Calculated properties

| Compound | Case | Functional | Remark | Result |
|---|---|---|---|---|
| Si(100)-(2×1), with one H on each dimer atom | reaction HfCpCl3 → Hf(C5H5)Cl2* + Cl* (opening one of the surface's Si-Si bonds; HfCpCl3 = trichloro(cyclopentadienyl)hafnium), 1.18 nm² cell | HSE06-D3(BJ)//r2SCAN+rVV10 | r2SCAN+rVV10 missed its lab check on barriers | transition-state energy relative to the adsorbed state 1.68 eV; transition-state energy relative to the separated reactants 1.01 eV |
| otherwise clean silicon(001)-2×1 with one carbon atom in the nearest like top site not bonded to the site | reaction Cl* + H* → HCl(g) (recombinative desorption) at the two atoms of one dimer (Si-Cl and Si-H), slab model with a 2.36 nm² lateral cell | HSE06-D3(BJ)//r2SCAN+rVV10 | r2SCAN+rVV10 missed its lab check on barriers; no saddle was found | activation barrier 2.86 eV |
| bare W(110) | reaction Ru(chd)(CO)3 → C9H7O3Ru* + H* (by C-H scission; Ru(chd)(CO)3 = tricarbonyl(1,3-cyclohexadiene)ruthenium), 1.13 nm² cell | optB88-vdW//r2SCAN+rVV10 | r2SCAN+rVV10 missed its lab check on barriers | transition-state energy relative to the adsorbed state 1.60 eV; transition-state energy relative to the separated reactants -3.09 eV |
| β-Si<sub>3</sub>N<sub>4</sub>(0001) with NH<sub>2</sub> and NH coverages of 6.0 and 6.0 nm⁻² | etch step (*N)2(*NH)SiF + H2O(g) → (*N)2SiF(OH)···*NH2 (H2O adding across the Si-N back bond (to *NH); biaxially strained by -2%), simulation box with 1.44 nm² in-plane area | RPBE//r2SCAN+rVV10 | r2SCAN+rVV10 missed its lab check on barriers | ΔE‡ relative to the adsorbed reactants 2.24 eV; transition-state energy relative to the separated reactants 2.09 eV; ΔE‡_rev 0.77 eV |
| bare HfO<sub>2</sub>(-111) slab of the monoclinic polymorph | reaction MoCl5 → MoCl4* + Cl* (dissociative adsorption), slab model with a 1.31 nm² lateral cell | r2SCAN+rVV10 | this method missed its lab check on barriers | forward reaction barrier from the adsorbed state 0.30 eV; transition-state energy relative to the separated reactants -3.28 eV; backward reaction barrier 0.55 eV |
| hydroxylated m-ZrO<sub>2</sub>(-111), bridging OH coverage 4.5 nm⁻² | reaction Ru(PhEt)(Et-chd) → Ru(PhEt)* + Et-chd (Ru(PhEt)(Et-chd) = (1-ethyl-1,4-cyclohexadiene)(ethylbenzene)ruthenium), 1.33 nm² of surface per supercell | r2SCAN+rVV10 | this method missed its lab check on barriers; a lower path may exist; a structure isn't fully relaxed | transition-state energy relative to the adsorbed state 2.22 eV; transition-state energy relative to the separated reactants 1.09 eV |
| hydroxylated α-cristobalite SiO<sub>2</sub>(101) with 4.9 single silanols per nm² | reaction O-H* + SiH(NMe2)3 → O-SiH(NMe2)2* + HNMe2 (first ligand exchange), slab model with a 1.63 nm² lateral cell | ωB97M-V//r2SCAN+rVV10 | r2SCAN+rVV10 missed its lab check on barriers | forward reaction barrier from the adsorbed state 0.37 eV; transition-state energy relative to the separated reactants -0.60 eV; activation energy of the reverse reaction starting from the adsorbed products 0.92 eV; effective energy barrier including the desorption step (largest climb from any state to any later state) 0.37 eV |
| amorphous Si2N2O | reaction Si-O + NH3 → Si-NH2 + H-O of one molecule with one Si-O bond, at the bond with the lowest transition state found | rev-vdW-DF2 on r2SCAN+rVV10 geometries | barely checked against measurements; a learned potential made the glass; probably about 0.2 eV too low, to judge by coupled cluster on molecules; the attacked bond doesn't fully break | E<sub>a</sub> (from the molecule's lowest state next to the bond) 1.26 eV |
| (001)-(2×1) surface of Si, clean away from the reaction site | reaction Cl* + H* → HCl(g) (recombinative desorption) at neighbouring atoms of two dimers in one row (Si-Cl and Sn-H), slab model with a 2.36 nm² lateral cell | rev-vdW-DF2//r2SCAN+rVV10 | r2SCAN+rVV10 missed its lab check on barriers; a state with two lone dangling bonds may have a lower, spin-polarized form; the saddle may be that of another motion | activation barrier 1.38 eV; activation energy of the reverse reaction starting from the adsorbed products 0.00 eV; effective energy barrier including the desorption step (largest climb from any state to any later state) 1.44 eV |
| Ge(100)-(2×1), with one Cl on each dimer atom | etch step (*Ge)GeCl3 → *GeCl + GeCl2(g) (GeCl2 leaving; once the site has reacted with 2 HCl), 1.28 nm² cell | r2SCAN+rVV10 | this method missed its lab check on barriers; includes the strain of a crowded layer | activation barrier 0.99 eV; E<sub>a</sub>,rev (from the adsorbed products) 0.77 eV |
| amorphous Al2O3 with 7.2 OH per nm² | reaction GeCl4 → GeCl3* + Cl*, 1.11 nm² cell | rev-vdW-DF2//r2SCAN+rVV10 | r2SCAN+rVV10 missed its lab check on barriers; a lower path may exist; includes a surface proton's move; one patch of a glass that a learned potential made; the saddle may be that of another motion; the slab has a lower form | transition-state energy relative to the adsorbed state 0.82 eV |
| otherwise clean silicon(001)-2×1 with one germanium atom in the nearest like top site not bonded to the site | reaction SiH2* → SiH* + H* (decomposition of an adsorbed fragment; the group's H moves to a surface Si atom that is bonded to its site) bridging neighbouring atoms of two dimers in one row (Si and Si), slab model with a 2.36 nm² lateral cell | rev-vdW-DF2//r2SCAN+rVV10 | r2SCAN+rVV10 missed its lab check on barriers; the reference surface relaxed to a lower form | activation barrier 0.75 eV; backward reaction barrier 0.75 eV |
| clean AlN(10-10) | etch step *NH + HBr(g) → Br (on 1 Al) + *NH-H (HBr splitting its H-Br bond; once the site has reacted with 1 HBr), simulation box with 0.93 nm² in-plane area | r2SCAN+rVV10 | not checked against measurements | ΔE‡ relative to the adsorbed reactants 0.36 eV; transition-state energy relative to the separated reactants -0.34 eV; ΔE‡_rev 1.97 eV |
| a-WO<sub>3</sub> with 4.1 OH/nm² (W native oxide model) | reaction [C4H9O3P]H* + Ru(EtCp)2 → [C4H9O3P]Ru(EtCp)* + EtCpH (Ru(EtCp)2 = bis(ethylcyclopentadienyl)ruthenium) at a full inhibitor layer of butylphosphonic acid (bound by BuPO3H2 + OH* → PC4H10O3* + H2O; 1.4 per nm²), 1.46 nm² of surface per supercell | rev-vdW-DF2//r2SCAN+rVV10 | not checked against measurements; its electronic state is in doubt; may be too low, as electrons probably enter the slab's coarsely sampled conduction band; one patch of a glass that a learned potential made | transition-state energy relative to the adsorbed state 2.47 eV |
| Mo(110) (clean surface) | reaction toluidine → C7H8N* + H* (by N-H scission; toluidine = p-toluidine), 1.12 nm² of surface per supercell | optB88-vdW//r2SCAN+rVV10 | r2SCAN+rVV10 missed its lab check on barriers | transition-state energy relative to the adsorbed state 0.90 eV; transition-state energy relative to the separated reactants -2.12 eV |
| β-ZrF4(100) | ligand transfer F* + AlCl3 → Cl* + AlFCl2, which hands Cl to a top Zr atom (originally bonded to 6 F), 1.54 nm² cell | rev-vdW-DF2//r2SCAN+rVV10 | r2SCAN+rVV10 missed its lab check on barriers; a higher saddle may lie on the way; a lower path may exist | intrinsic barrier from the adsorbed state 0.06 eV; transition-state energy relative to the separated reactants -1.26 eV; E<sub>a</sub>,rev (from the adsorbed products) 0.14 eV; overall activation barrier including product desorption (maximum energy increase from any state to a subsequent one) 1.43 eV |